Computed values

rhombohedral Ti2V2CN3 (R-3m, #166), (11-20) surface, 7.4 Å thin film by HSE → density of states within about 0.2 eV of the Fermi level 0.276 states/eV per atom
VMnCoSi (F-43m), (110) surface, 7.9 Å film by r²SCAN (remark: doubtful) → density of states within about 0.2 eV of the Fermi level 0.669 states/eV per atom, spin polarisation near the Fermi level -36.37 %, largest spin moment on one atom 2.370 μB
rhombohedral Au2SnSb (R-3m, #166), (11-20) surface, 4.1 Å thin film by LDA → density of states within about 0.2 eV of the Fermi level 0.430 states/eV per atom
Sc3Se, (001) film, about 8 Å thick, with In for the outermost Sc by AM05 → density of states within about 0.2 eV of the Fermi level 0.754 states/eV per atom
monoclinic TaW2Mo8 (C2/m, #12), (110) surface, 8.3 Å thin film by r²SCAN → density of states within about 0.2 eV of the Fermi level 0.846 states/eV per atom
hexagonal ScAgSn (P63mc, #186), (10-10) surface, 15.8 Å thin film by LDA → density of states within about 0.2 eV of the Fermi level 0.470 states/eV per atom
VWGe4 (C2/m), (110) surface, 12.2 Å film by GGA-PBEsol → density of states within about 0.2 eV of the Fermi level 0.570 states/eV per atom
monoclinic Ca3Ir2B (C2/c, #15), (100) surface, 13.4 Å thin film by r²SCAN+D3(BJ)-ATM → density of states within about 0.2 eV of the Fermi level 0.452 states/eV per atom
hexagonal Co3Zn (P-6m2, #187) by HSE (remark: doubtful: the cells may be in different spin or electronic states, so their differences needn't come from the stated change) → density of states within about 0.2 eV of the Fermi level 0.403 states/eV per atom, spin polarisation near the Fermi level -43.39 %, largest spin moment on one atom 2.103 μB
V4WRu, (110) film, about 8 Å thick by GGA-PBEsol → density of states within about 0.2 eV of the Fermi level 1.019 states/eV per atom
orthorhombic dimolybdenum carbide (Pnnm, #58), (110) surface, 10.4 Å thin film by GGA-PBEsol → density of states within about 0.2 eV of the Fermi level 0.651 states/eV per atom
Sc3PdO, thin (100)-oriented layer, ~9 Å thick, indexed on the ordered crystal's axes, outermost Sc replaced by Bi by HSE → density of states within about 0.2 eV of the Fermi level 0.440 states/eV per atom
orthorhombic Co3Ni (Pmmn, #59) by HSE12s (remark: doubtful: the cells may be in different spin or electronic states, so their differences needn't come from the stated change) → density of states within about 0.2 eV of the Fermi level 0.263 states/eV per atom, spin polarisation near the Fermi level -22.10 %, largest spin moment on one atom 2.225 μB
tetragonal CoNi2Ga3 (P4/mmm, #123), (110) surface, 8.0 Å thin film by HSE → density of states within about 0.2 eV of the Fermi level 0.266 states/eV per atom
YScInAl (F-43m), (110) surface, 12.5 Å film by v2-sregTM → density of states within about 0.2 eV of the Fermi level 0.668 states/eV per atom
tetragonal SrPdAl3 (I4mm, #107), (100) surface, 8.7 Å thin film by optB88-vdW (remark: doubtful) → density of states within about 0.2 eV of the Fermi level 0.488 states/eV per atom
hexagonal Y3Ni2AuIn3 (P-62m, #189), (10-10) surface, 6.5 Å thin film by GGA-PBEsol (remark: doubtful) → density of states within about 0.2 eV of the Fermi level 0.935 states/eV per atom
tetragonal Ti4NbRu5 (P4/mmm, #123) by r²SCAN-L → density of states within about 0.2 eV of the Fermi level 0.406 states/eV per atom
tetragonal TaPd5Zn4 (P4/mmm, #123) by HSE → density of states within about 0.2 eV of the Fermi level 0.274 states/eV per atom
CaIrP, (100) film, about 8 Å thick (on the ordered crystal's own axes), with Ba for the outermost Ca by GGA-PBEsol → density of states within about 0.2 eV of the Fermi level 0.477 states/eV per atom, spin polarisation near the Fermi level 8.38 %, largest spin moment on one atom 0.011 μB
hexagonal LuPtSn (P-62m, #189), (10-10) surface, 19.1 Å thin film by r²SCAN+SOC → density of states within about 0.2 eV of the Fermi level 0.407 states/eV per atom
BaAg2BSe4 (I-42m), (100) surface, 17.0 Å film by HSE → density of states within about 0.2 eV of the Fermi level 0.297 states/eV per atom
cubic ScPtSn (F-43m, #216), (110) surface, 11.2 Å thin film by PBEsol+SOC → density of states within about 0.2 eV of the Fermi level 0.756 states/eV per atom
orthorhombic Ni3Al2 (Fdd2, #43), (100) surface, 6.3 Å thin film by GGA-PBEsol → density of states within about 0.2 eV of the Fermi level 0.669 states/eV per atom
cubic NbW (Fd-3m, #227), (111) surface, 18.5 Å thin film by HSE → density of states within about 0.2 eV of the Fermi level 0.637 states/eV per atom
Ti3MoAl2 (P-3m1), (10-10) surface, 3.9 Å film by LDA → density of states within about 0.2 eV of the Fermi level 1.329 states/eV per atom
tetragonal Hf2ZrNi (P4/mmm, #123), (110) surface, 8.9 Å thin film by WC → density of states within about 0.2 eV of the Fermi level 1.042 states/eV per atom
tetragonal RhPtNi2 (I-4m2, #119), (100) surface, 5.5 Å thin film by optB88-vdW → density of states within about 0.2 eV of the Fermi level 1.720 states/eV per atom, spin polarisation near the Fermi level -21.88 %, largest spin moment on one atom 0.702 μB
Nb2Ni (I4/mcm), (101) surface, 11.4 Å film by vdW-DF3-opt1 → density of states within about 0.2 eV of the Fermi level 1.187 states/eV per atom
tetragonal SrCa2Ga (P4/mmm, #123) by HSE → density of states within about 0.2 eV of the Fermi level 0.657 states/eV per atom
hexagonal LuIrAl (P-62m, #189), (10-10) surface, 6.0 Å thin film by r²SCAN (remark: doubtful) → density of states within about 0.2 eV of the Fermi level 0.500 states/eV per atom
tetragonal NbGa (I41/amd, #141), (001) surface, 9.8 Å thin film by r²SCAN+D3(BJ)-ATM → density of states within about 0.2 eV of the Fermi level 0.357 states/eV per atom